DFT results

At the transition-state theory on r2SCAN+rVV10 level, the reaction [C2H5S]* + HfCl4 → Cl* + [C2H5S]HfCl3 at a full inhibitor layer of ethanethiol (bound by EtSH + OH* → C2H5S* + H2O; 3.3 per nm²), less one molecule per cell, on a-HfO2 slab with 6.7 surface OH per nm² (1.19 nm² cell, gas at 10 Pa) (remark: not checked against measurements; from a constrained structure, not a true saddle; in the adsorbed product the ligand only bridges to the surface; one patch of a glass that a learned potential made; the true top may be higher; with estimated vibrations) shows a lg(r_net / s⁻¹) per site, competing pathways excluded, T = 150 °C of -5.6, a lg(r_net / s⁻¹) per site, competing pathways excluded, T = 250 °C of -0.7 and a lg(r_net / s⁻¹) per site, competing pathways excluded, T = 350 °C of 2.6.
According to transition-state theory on optB88-vdW//r2SCAN+rVV10, the reaction [C4H10N]* + Hf(NMe2)4 → NMe2* + [C4H10N]Hf(NMe2)3 (Hf(NMe2)4 = tetrakis(dimethylamido)hafnium) at a full inhibitor layer of butylamine (bound by BuNH2 → C4H10N* + ½ H2; 6.1 per nm²) on clean (111) surface of copper (1.48 nm² cell, gas at 10 Pa) (remark: not checked against measurements; a surface atom is drawn up, over an unknown barrier; an inhibitor lifts off the surface, over an unknown barrier; from a constrained structure, not a true saddle; includes a rearrangement of the surface; the final products' energy is unknown; the top may be a constrained point on the way into the layer; with estimated vibrations) has a lg(r_net / s⁻¹) per site, competing pathways excluded, T = 150 °C of -33.2, a lg(r_net / s⁻¹) per site, competing pathways excluded, T = 250 °C of -27.9 and a lg(r_net / s⁻¹) per site, competing pathways excluded, T = 350 °C of -24.3.
At the transition-state theory on r2SCAN+rVV10 level, the reaction Ru(dmbd)(CO)3 → Ru(dmbd)(CO)2* + CO* (Ru(dmbd)(CO)3 = tricarbonyl(2,3-dimethylbutadiene)ruthenium) at a full inhibitor layer of acetylacetone (enol) (bound by Hacac → C5H7O2* + ½ H2; 3.4 per nm²), less one molecule per cell, on bare TiN(100) (1.78 nm² cell, gas at 10 Pa) (remark: not checked against measurements; its electronic state is in doubt; the product can fall back, so it assumes a further step that takes 1 s; with estimated vibrations) shows a lg(r_net / s⁻¹) per site, competing pathways excluded, T = 150 °C of -12.7, a lg(r_net / s⁻¹) per site, competing pathways excluded, T = 250 °C of -13.4 and a lg(r_net / s⁻¹) per site, competing pathways excluded, T = 350 °C of -13.9.
At the transition-state theory on optB88-vdW//r2SCAN+rVV10 level, the reaction O-H* + Hf(NMe2)4 → O-Hf(NMe2)3* + HNMe2 (Hf(NMe2)4 = tetrakis(dimethylamido)hafnium) at a full inhibitor layer of butanethiol (bound by BuSH + OH* → C4H9S* + H2O; 3.0 per nm²), less one molecule per cell, on hydroxylated monoclinic ZrO2 (-111) surface with a bridging OH density of 4.5 nm⁻² (1.33 nm² cell, gas at 10 Pa) (remark: not checked against measurements; an unconfirmed saddle; the separated products may be too high; with estimated vibrations) shows a lg(r_net / s⁻¹) per site, competing pathways excluded, T = 150 °C of 0.5, a lg(r_net / s⁻¹) per site, competing pathways excluded, T = 250 °C of -1.2 and a lg(r_net / s⁻¹) per site, competing pathways excluded, T = 350 °C of -2.3.
At the transition-state theory on optB88-vdW//r2SCAN+rVV10 level, the reaction [C4H7O]* + Hf(OtBu)4 → OtBu* + [C4H7O]Hf(OtBu)3* (Hf(OtBu)4 = tetrakis(tert-butoxo)hafnium) at a full inhibitor layer of butanal (bound by butanal → C4H7O* + ½ H2; 4.0 per nm²) on bare W(110) (1.48 nm² cell, gas at 10 Pa) (remark: not checked against measurements; from a constrained structure, not a true saddle; the final products' energy is unknown; with estimated vibrations) shows a lg(r_net / s⁻¹) per site, competing pathways excluded, T = 150 °C of -51.4, a lg(r_net / s⁻¹) per site, competing pathways excluded, T = 250 °C of -43.0 and a lg(r_net / s⁻¹) per site, competing pathways excluded, T = 350 °C of -37.2.
At the transition-state theory on HSE06-D3(BJ)//r2SCAN+rVV10 level, the reaction Ge2H6 → Ge2H5* + H* (with the H going to the surface's O, opening one of the surface's Si-O bonds) on SiO2 (amorphous, dried, strained exposed Si, 1.4 free OH/nm²) (1.45 nm² cell, gas at 10 Pa) (remark: r2SCAN+rVV10 missed its lab check on sticking probabilities; one patch of a glass that a learned potential made; the slab has a lower form) shows a lg(r_net / s⁻¹) per site, competing pathways excluded, T = 150 °C of -7.9, a lg(r_net / s⁻¹) per site, competing pathways excluded, T = 250 °C of -6.2, a lg(r_net / s⁻¹) per site, competing pathways excluded, T = 350 °C of -5.1 and a lg(r_net / s⁻¹) per site, competing pathways excluded, T = 450 °C of -4.2.
According to transition-state theory on optB88-vdW//r2SCAN+rVV10, the reaction Hf(MeCp)2Me(OMe) → C14H19HfO* + H* (by C-H scission; Hf(MeCp)2Me(OMe) = methoxo(methyl)bis(methylcyclopentadienyl)hafnium) at a full inhibitor layer of aniline (bound by aniline → C6H6N* + ½ H2; 1.9 per nm²), less one molecule per cell, on clean (0001) surface of ruthenium (1.57 nm² cell, gas at 10 Pa) (remark: not checked against measurements; an unconfirmed saddle; assumes that the H is carried off; other bonds change too; with estimated vibrations) has a lg(r_net / s⁻¹) per site, competing pathways excluded, T = 150 °C of 4.1, a lg(r_net / s⁻¹) per site, competing pathways excluded, T = 250 °C of 4.1 and a lg(r_net / s⁻¹) per site, competing pathways excluded, T = 350 °C of 4.0.
According to transition-state theory on optB88-vdW//r2SCAN+rVV10, the reaction Ru(tmm)(CO)3 → Ru(tmm)(CO)2* + CO (Ru(tmm)(CO)3 = tricarbonyl(trimethylenemethane)ruthenium) at a full inhibitor layer of ethanol (bound by EtOH + OH* → C2H5O* + H2O; 4.1 per nm²) on a-TiO2 slab with 4.1 surface OH per nm² (1.46 nm² cell, gas at 10 Pa) (remark: not checked against measurements; one patch of a glass that a learned potential made; with estimated vibrations) has a lg(r_net / s⁻¹) per site, competing pathways excluded, T = 150 °C of -15.1, a lg(r_net / s⁻¹) per site, competing pathways excluded, T = 250 °C of -12.4 and a lg(r_net / s⁻¹) per site, competing pathways excluded, T = 350 °C of -10.5.
According to transition-state theory on HSE06-D3(BJ)//r2SCAN+rVV10, the reaction OctPO3H2 → C8H18O3P* + H* (by O-H scission; OctPO3H2 = octylphosphonic acid) on a-Al2O3 slab with 7.2 surface OH per nm² (2.22 nm² cell, gas at 10 Pa) (remark: r2SCAN+rVV10 missed its lab check on sticking probabilities; includes a surface proton's move; one patch of a glass that a learned potential made; other bonds change too; the product can fall back, so it assumes a further step that takes 1 s; the slab has a lower form) has a lg(r_net / s⁻¹) per site, competing pathways excluded, T = 150 °C of -1.9, a lg(r_net / s⁻¹) per site, competing pathways excluded, T = 250 °C of -1.4, a lg(r_net / s⁻¹) per site, competing pathways excluded, T = 350 °C of -1.0 and a lg(r_net / s⁻¹) per site, competing pathways excluded, T = 450 °C of -0.8.
According to transition-state theory on r2SCAN+rVV10, the reaction [O]* + Mo(CO)6 → [O]Mo(CO)5* + CO at a full inhibitor layer of butanoic acid (bound by nPrCOOH → C4H7O* + O* + ½ H2; 3.9 per nm²), less one molecule per cell, on bare Mo(110) (1.54 nm² cell, gas at 10 Pa) (remark: not checked against measurements; from a constrained structure, not a true saddle; other bonds change too; with estimated vibrations) has a lg(r_net / s⁻¹) per site, competing pathways excluded, T = 150 °C of -3.0, a lg(r_net / s⁻¹) per site, competing pathways excluded, T = 250 °C of -3.1 and a lg(r_net / s⁻¹) per site, competing pathways excluded, T = 350 °C of -3.2.
At the transition-state theory on rev-vdW-DF2//r2SCAN+rVV10 level, the reaction [C5H7O2]* + Hf(NO3)4 → NO3* + [C5H7O2]Hf(NO3)3 at a full inhibitor layer of acetylacetone (enol) (bound by Hacac + NH2* → C5H7O2* + NH3; 3.4 per nm²) on amorphous Si3N4, surface groups: 4.3 NH2/nm² + 4.3 NH/nm² (1.16 nm² cell, gas at 10 Pa) (remark: not checked against measurements; a higher saddle may lie on the way; from a constrained structure, not a true saddle; its edge-sharing tetrahedra may be unusually reactive; one patch of a glass that a learned potential made; the slab has a lower form; with estimated vibrations) shows a lg(r_net / s⁻¹) per site, competing pathways excluded, T = 150 °C of -40.3, a lg(r_net / s⁻¹) per site, competing pathways excluded, T = 250 °C of -33.1 and a lg(r_net / s⁻¹) per site, competing pathways excluded, T = 350 °C of -28.4.
At the transition-state theory on rev-vdW-DF2//r2SCAN+rVV10 level, the reaction O-H* + Hf(OiPr)4 → O-Hf(OiPr)3* + iPrOH (Hf(OiPr)4 = tetraisopropoxohafnium) on a-WO3 surface (4.1 OH nm⁻²) representing the native oxide of tungsten (1.46 nm² cell, gas at 10 Pa) (remark: this method missed its lab check on sticking probabilities; an upper limit; no saddle was found; one patch of a glass that a learned potential made; other bonds change too) shows a lg(r_net / s⁻¹) per site, competing pathways excluded, T = 150 °C of 4.1, a lg(r_net / s⁻¹) per site, competing pathways excluded, T = 250 °C of 4.1, a lg(r_net / s⁻¹) per site, competing pathways excluded, T = 350 °C of 4.0 and a lg(r_net / s⁻¹) per site, competing pathways excluded, T = 450 °C of 4.0.